compound & space group & theory & result \\
\hline
Th$_{2}$H$_{2}$TeS$_{2}$ & R$\bar{3}$m, #166 & r2SCAN+rVV10 & occupied Te 5s band centre relative to the VBM -9.88 eV; Te 5p electron count per atom (filled states) 4.4; occupied Te 5p band centre relative to the VBM -1.42 eV; S 3p electron count per atom (filled states) 4.5; occupied S 3p band centre relative to the VBM -1.32 eV \\
BeSiAsP & I2$_{1}$2$_{1}$2$_{1}$, #24 & r2SCAN & occupied P 3p band centre relative to the VBM -3.45 eV \\
BaIn4Se7 & Pmn21 & r2SCAN+rVV10 & occupied Se 4p band centre relative to the VBM -1.98 eV \\
CaCu$_{2}$GeSe$_{4}$ & I$\bar{4}$2m, #121 & r2SCAN & occupied Se 4p band centre relative to the VBM -3.35 eV \\
USeI & Pmmn, #59 & r2SCAN+rVV10 & occupied I 5p band centre relative to the VBM -3.36 eV \\
Sn$_{3}$Se$_{2}$Cl$_{2}$ & C2/m, #12 & r2SCAN+rVV10 & occupied Cl 3p band centre relative to the VBM -3.79 eV \\
Ag$_{2}$AlSbTe$_{4}$ & I$\bar{4}$, #82 & r2SCAN+rVV10 & occupied Sb 5p band centre relative to the VBM -3.80 eV; Te 5s electron count per atom (filled states) 1.8; occupied Te 5s band centre relative to the VBM -11.63 eV; Te 5p electron count per atom (filled states) 4.5; occupied Te 5p band centre relative to the VBM -3.04 eV \\
CdGe$_{3}$Br$_{8}$ & R$\bar{3}$m, #166 & r2SCAN+rVV10 & occupied Br 4p band centre relative to the VBM -2.32 eV \\
ZnInGaTe2S2 & C2 & r2SCAN+rVV10 & occupied Ga 4s band centre relative to the VBM -7.52 eV; Ga 4p electron count per atom (filled states) 1.8; Te 5s electron count per atom (filled states) 1.7; occupied Te 5s band centre relative to the VBM -10.76 eV; Te 5p electron count per atom (filled states) 4.4; occupied Te 5p band centre relative to the VBM -2.23 eV \\
intermetallic Li3CeBi2 & P-3m1 & r2SCAN & occupied Bi 6p band centre relative to the VBM -1.87 eV \\
Rb$_{2}$SrPuBr$_{8}$ & P$\bar{1}$, #2 & r2SCAN+U & occupied Br 4p band centre relative to the VBM -1.19 eV \\
Cs4InAsCl12 & P4/mmm & r2SCAN+rVV10 & occupied As 4s band centre relative to the VBM -10.23 eV; As 4p electron count per atom (filled states) 2.5; Cl 3p electron count per atom (filled states) 5.5; occupied Cl 3p band centre relative to the VBM -1.60 eV \\
TlScP$_{2}$S$_{7}$ & C2, #5 & r2SCAN+rVV10 & occupied S 3p band centre relative to the VBM -2.34 eV \\
SrAg$_{2}$SnSe$_{2}$S$_{2}$ & C2, #5 & r2SCAN+rVV10 & occupied Se 4p band centre relative to the VBM -3.65 eV; S 3p electron count per atom (filled states) 4.9; occupied S 3p band centre relative to the VBM -3.99 eV \\
GeTeSe & P1, #1 & r2SCAN+rVV10 & occupied Te 5p band centre relative to the VBM -2.63 eV; Se 4p electron count per atom (filled states) 4.4; occupied Se 4p band centre relative to the VBM -3.00 eV \\
RbAgCeBr$_{5}$ & C2/c, #15 & r2SCAN+U & occupied Ce 4f band centre relative to the VBM -0.13 eV; Br 4p electron count per atom (filled states) 5.5; occupied Br 4p band centre relative to the VBM -2.30 eV \\
rubidium hexabromostannate & I4/m, #87 & r2SCAN+rVV10 & occupied Br 4p band centre relative to the VBM -1.34 eV \\
AcAgTeSe & R$\bar{3}$m, #166 & r2SCAN+rVV10 & occupied Te 5s band centre relative to the VBM -10.66 eV; Te 5p electron count per atom (filled states) 4.7; occupied Te 5p band centre relative to the VBM -2.19 eV; Se 4p electron count per atom (filled states) 4.5; occupied Se 4p band centre relative to the VBM -1.94 eV \\
K$_{3}$Tl$_{2}$GaBr$_{6}$ & C2/m, #12 & r2SCAN+rVV10 & occupied Ga 4s band centre relative to the VBM -2.69 eV; Ga 4p electron count per atom (filled states) 0.8; Br 4p electron count per atom (filled states) 5.6; occupied Br 4p band centre relative to the VBM -1.53 eV \\
Ba$_{3}$Al$_{2}$Sb$_{4}$ & Pnma, #62 & r2SCAN+rVV10 & occupied Sb 5p band centre relative to the VBM -1.86 eV \\
KMnNpTe$_{3}$ & P2$_{1}$/m, #11 & r2SCAN+rVV10 & occupied Np 5f band centre relative to the VBM -0.93 eV; Te 5s electron count per atom (filled states) 1.7; occupied Te 5s band centre relative to the VBM -11.03 eV; Te 5p electron count per atom (filled states) 4.7; occupied Te 5p band centre relative to the VBM -2.57 eV \\
TlHg$_{5}$Cl$_{11}$ & C2/m, #12 & r2SCAN+rVV10 & occupied Cl 3p band centre relative to the VBM -1.74 eV \\
lead bromide iodide & Pnma, #62 & r2SCAN+rVV10 & occupied Br 4p band centre relative to the VBM -2.02 eV \\
TiGeSe$_{3}$ & Pnma, #62 & r2SCAN+rVV10 & occupied Se 4p band centre relative to the VBM -3.04 eV \\